Simulation summary

[PBEsol] La4S2TeSeH4 (C2/m), -1.5% biaxial strain in the (010) plane: static dielectric constant ε0 = 14.9
[PBEsol] Al₄PAsSb₂ (Amm2) (remark: doubtful): static dielectric constant ε0 = 12.6
[r2SCAN] tin(IV) sulfide (SnS₂) (Pna2₁): static dielectric constant ε0 = 8.8 [measured: SnS2 (P-3m1): static permittivity = 6.2 (along c, infrared reflectivity)]
[PBEsol] Hf₂SnSiO₈ (Immm): static dielectric constant ε0 = 21.3
[r2SCAN] Ca₄Sr₂TeSe₂S₃ (C2): static dielectric constant ε0 = 12.3
[PBEsol] AlInBa₂O₅ (Imma): static dielectric constant ε0 = 16.7
[PBEsol] gallium(III) phosphide (GaP) (P4₂/mnm) (remark: doubtful): static dielectric constant ε0 = 11.9 [measured: GaP (F-43m): static permittivity = 11.02 (from Coulomb fit to distant pair lines, low temperature, donor-acceptor pair luminescence)]
[PBEsol] GaZn₂LiO₄ (I4̄2m): static dielectric constant ε0 = 8.2
[r2SCAN] InAl6P7 (R3m): static dielectric constant ε0 = 9.9
[PBEsol] magnesium selenide (MgSe) (Cmc2₁): static dielectric constant ε0 = 7.3
[PBEsol] Zn₅BeS₄Se₂ (P3m1): static dielectric constant ε0 = 9.0
[r2SCAN] CuLaS₂ (P3m1), at p = 2 GPa: static dielectric constant ε0 = 14.4
[r2SCAN+D3(BJ)] WSrCd₂O₆ (C2/m): static dielectric constant ε0 = 44.0
[r2SCAN] RbAsCl4 (C2): static dielectric constant ε0 = 8.7
[PBEsol] LaBN2 (R-3m): static dielectric constant ε0 = 14.9
[r2SCAN+D3(BJ)] La₂NaC₃O₉F (P6̄m2): static dielectric constant ε0 = 9.6
[r2SCAN] Cs2OsO2F4 (C2/m): static dielectric constant ε0 = 7.4
[PBEsol] Mg3Zn2S3Se2 (R3m), -2.25% uniaxial strain along [1-100], other dimensions held: static dielectric constant ε0 = 7.8
[PBEsol] Al₂Se₂Te (I4₁md), uniaxial strain ∥ [100]: -4.5%: static dielectric constant ε0 = 8.9
[PBEsol] Ca₄N₂HBr (R3̄m): static dielectric constant ε0 = 15.3
[PBEsol] InAsS4 (I-4): static dielectric constant ε0 = 10.6
[r2SCAN] Ag₂Y₂Se₃S (Cm), at p = 2 GPa: static dielectric constant ε0 = 13.1
[PBEsol] RbMg4P3 (P4/mmm): static dielectric constant ε0 = 14.8
[PBEsol] hexagonal La2O3 (P-3m1), -0.75% uniaxial strain along [1-100]: static dielectric constant ε0 = 26.4 [measured: unstrained La2O3 (P-3m1): static permittivity = 30 (approximate value)]